Nd3Os2O10 (C2/m) | r²SCAN | size of the spin moment μ_S per osmium atom with spin-orbit interaction, neglecting 4f moments: 0.50 Bohr magnetons
Ba3Er2Cu2PtO10 (C2/m) | r2SCAN+U | size of the spin moment μ_S per copper atom with spin-orbit interaction, neglecting 4f moments: 0.67 Bohr magnetons
PrNpO4 (R-3m) | r²SCAN | size of the spin moment μ_S per neptunium atom with spin-orbit interaction, neglecting 4f moments: 1.74 Bohr magnetons | net spin magnetic moment with spin-orbit coupling, excluding 4f moments: 1.89 μB per formula unit
Ho6FeSb2 (P-62m) | r2SCAN+rVV10 | size of the spin moment μ_S per holmium atom with spin-orbit interaction, neglecting 4f moments: 0.12 Bohr magnetons | size of the spin moment μ_S per iron atom with spin-orbit interaction, neglecting 4f moments: 2.40 Bohr magnetons | net spin magnetic moment with spin-orbit coupling, excluding 4f moments: 0.45 μB per formula unit
Ba2PmUO6 (Fm-3m) | r2SCAN+U | size of the spin moment μ_S per uranium atom with spin-orbit interaction, neglecting 4f moments: 0.88 Bohr magnetons
K4Dy3PuS8 (R-3m) | r2SCAN+rVV10 | size of the spin moment μ_S per plutonium atom with spin-orbit interaction, neglecting 4f moments: 4.54 Bohr magnetons | net spin magnetic moment with spin-orbit coupling, excluding 4f moments: 4.85 μB per formula unit
Cs2Pm2PaSe6 (C2/m) | r2SCAN+rVV10 | size of the spin moment μ_S per protactinium atom with spin-orbit interaction, neglecting 4f moments: 0.93 Bohr magnetons | net spin magnetic moment with spin-orbit coupling, excluding 4f moments: 0.95 μB per formula unit
Cs3Ho3PuS8 (R-3m) | r2SCAN+rVV10 | size of the spin moment μ_S per plutonium atom with spin-orbit interaction, neglecting 4f moments: 3.85 Bohr magnetons | net spin magnetic moment with spin-orbit coupling, excluding 4f moments: 3.85 μB per formula unit